compound & symmetry & theory & remark & energy relative to the composition-weighted average of La2Ni2AsP and La2Ni2AsSb in their P-6m2 forms [meV/atom] \\
\hline
La4Ni4As2SbP & Imm2 & vdW-DF2 & doubtful: the cell and its end members may not have kept one structure & -2.458 \\